Computed values

[RPBE + a wind-force scattering model] tungsten (W) (No. 229), exchange of a solute Mn atom with a neighboring W vacancy, 2.74 Å jump with fractional vector 0.5, 0.5, 0.5 (remark: the same calculation in r2SCAN missed its lab check; its sign is often wrong in transition metals): electron-wind coefficient K, the wind's effective charge times the resistivity (negative if pushed along the electron flow) (current along the jump) = -120 μΩ cm
[r²SCAN+rVV10] Si44O66 model of amorphous SiOₓ with x = 1.5, reaction Si-O + HF → Si-F + H-O of one molecule with one Si-O bond, at one 1.65 Å bond picked for a low transition state, with the attacked Si bonded to 3 O and 1 Si, and the leaving O to 2 Si at an angle of 136° to the bond, with the molecule beside it, before it reacts (remark: the glass is a bond-switching model): Bader charge of the attacked Si = 2.22 e, Bader charge of the leaving O = -1.63 e, Bader charge of the molecule's F = -0.80 e, Bader charge of the transferred H = 0.76 e
[rev-vdW-DF2//r²SCAN+rVV10] clean (111) facet of Pt, reaction MoO2Cl2 → MoO2Cl* + Cl* at a full inhibitor layer of butanethiol (bound by BuSH → C4H9S* + ½ H2; 5.4 per nm²), 1.67 nm² cell (remark: not checked against measurements; from a constrained structure, not a true saddle; the top may be a constrained point on the way into the layer): transition-state energy (relative to the separated reactants) = 1.26 eV, shift of the transition-state energy by the inhibitor (inhibited less uninhibited surface, each at its best site) = 2.35 eV
[optB88-vdW//rev-vdW-DF2] surface reaction CH3C(O)2CHC(CH3)O_ads → CH3C(O)2CHC(CH2)O_ads + H_ads on single-crystal Rh(211) (remark: not checked against measurements): reaction energy (each species adsorbed separately) = -0.42 eV
[HSE06] As2Se3 (C2/m), Sn on As's site, on the 4i site with 6 Se neighbours at a mean 2.68 Å: distance from the Sn atom to its nearest neighbour, Se (charge +1) = 2.63 Å, displacement of the Sn atom from the lattice site (charge +1) = 0.04 Å, distance from the Sn atom to its nearest neighbour, Se (charge -1) = 2.81 Å, displacement of the Sn atom from the lattice site (charge -1) = 0.13 Å
[r²SCAN+rVV10] a-InGaZnO4 with a surface OH coverage of 6.9 per nm², tetrakis(dimethylamido)hafnium adsorbed on a full inhibitor layer of (dimethylamino)trimethylsilane (bound by SiMe3(NMe2) + H* → SiC3H9* + C2H7N; 3.4 per nm²), 1.16 nm² cell (remark: not checked against measurements; one patch of a glass that a learned potential made; the slab has a lower form): molecular adsorption energy (negative if bound) = -0.61 eV
[DD-PBE0 on HSE06 geometries] quartz-type germanium dioxide, interstitial hydrogen (H(i)), charge 0, spin 1/2, about C1 symmetry (remark: this charge is never the stable one): net spin on all the Ge atoms = 0.52 electrons, net spin on all the H atoms = 0.02 electrons, net spin on all the O atoms = 0.46 electrons
[PBEsol] copper dialuminide (CuAl2) (No. 140), randomly distributed O interstitials, 11.9 per 100 lattice sites (remark: a cell changed shape, which a film might not allow): density of states at the Fermi level = 0.29 states/(eV atom)
[rev-vdW-DF2] NH3* on Al-terminated γ-TiAl(110), 1.37 nm² cell (remark: the program warned about an electronic state): work function (6.6 per nm²) = 2.15 eV, mean Bader charge per adsorbate (6.6 per nm²) = -0.20 e
[r²SCAN on r²SCAN+rVV10 geometries] uncovered (0001) face of ruthenium, C atom (in CO; bonded to O, and to Ru of the surface; one of 2 alike) of the adsorbed product of the step Co(C5H5)(CO)* → Co(C5H5)* + CO* (earlier: CoCp(CO)2 dissociates at its bond to CO), coverage 0.99 per nm² (remark: not fully relaxed in its magnetic state; may be in another magnetic state; the product may have lower forms): Bader charge of C (ground state) = 0.88 e, Bader charge of C (with the core hole, counting its charge) = 0.21 e, adsorbate's gain of Bader electrons with the core hole (which overstates the charge transfer) = 1.11
[HSE06 (partly with r²SCAN force constants) + T-matrix and Boltzmann transport] MgO (Fm-3m), V on Mg's site, neutral, 3 unpaired electrons, 1e20 defects/cm³ (remark: the same calculation in r2SCAN missed its lab check; leaves out scattering by the defect's spin or reorientation): lattice thermal conductivity at 300 K (with only the defect's mass change) = 48.7 W/(m K), lattice thermal conductivity at 300 K (with only the defect's force-constant change) = 53.0 W/(m K)
[LAK on r²SCAN geometries] amorphous In-Ga-O with In:Ga = 1:2, O atom (bonded to 2 In and 1 Ga; 2.87 Å from the defect) at interstitial H (charge -1; as H on metal; nearest metals In at 1.8 Å, Ga at 1.9 Å, Ga at 3.2 Å, In at 3.3 Å and Ga at 3.7 Å) (remark: such values missed their lab check; a learned potential made the glass; usually not the lowest form at this charge): quadrupole coupling C_Q of ¹⁷O = 4.69 MHz